{"formula": "Sc-doped wurtzite Zn₀.₆₇Mg₀.₃₃O with Sc on 12.5% of cation sites and charge-compensating vacancies on 6.25% of cation sites", "case": "unstressed single-domain crystal, disorder represented by a single Zn₂₃Mg₁₆Sc₆O₄₈ quasirandom cell", "xc": "HSE", "remark": "not checked against measurements", "31 component of the piezoelectric stress tensor e [C m⁻²]": -0.41, "15 component of the piezoelectric stress tensor e [C m⁻²]": -0.30, "e31,eff of a substrate-clamped thin film [C m⁻²]": -1.99}